{"compound": "Sr₂ScRuO₆", "space_group": "R-3, no. 148", "method": "AM05", "remark": "doubtful: it includes the strain energy of another functional's geometry", "ΔHf [eV per atom]": -2.6}
{"compound": "Al₂SeS", "space_group": "P-6m2, no. 187", "system": "lattice fixed to that of Ga₂SeS", "method": "PBE+D3(BJ)", "lowest zone-centre optic mode frequency (negative when imaginary) [1/cm]": 28.61, "⟨ε∞⟩": 6.406, "mean long-wavelength refractive index": 2.531, "Δn (ne − no)": -0.280}
{"compound": "Ru₂Cu₃Al₃", "space_group": "P-6m2, no. 187", "method": "GGA-PBE", "theoretical bandgap energy [eV]": 0.0}
{"compound": "MnFePtNi", "space_group": "Pmmm, no. 47", "system": "+3% (010) biaxial strain", "method": "GGA-PBEsol", "remark": "not the ground state", "longest Pt–neighbour distance in the first coordination sphere [Å]": 2.657, "relative change in the (010) interplanar spacing [%]": -3.387}
{"compound": "BiAlSb₂Te₆", "space_group": "R3m, no. 160", "system": "+1.6% (0001) biaxial strain", "method": "r2SCAN+D3(BJ)", "remark": "doubtful: the gap is so narrow that the bands may be crossed or inverted", "theoretical Eg^dir [eV]": 0.568}
{"compound": "Ca3CTe", "space_group": "Pm-3m", "method": "GGA-PBEsol", "a-axis lattice constant [Å]": 4.959, "ρ [g/cm3]": 3.538, "avg. NN distance rNN [Å]": 2.685, "shortest center-to-vertex distance in the Te coordination polyhedron [Å]": 3.507, "longest Te–neighbour distance in the first coordination sphere [Å]": 3.507}
{"compound": "Pd₂GeSi", "space_group": "Pmn2₁, no. 31", "method": "GGA-PBEsol", "V/N [Å^3/atom]": 15}
{"compound": "SrZrO₃", "space_group": "P4mm, no. 99", "method": "PBE0@PBE", "theoretical Eg^dir [eV]": 6.325}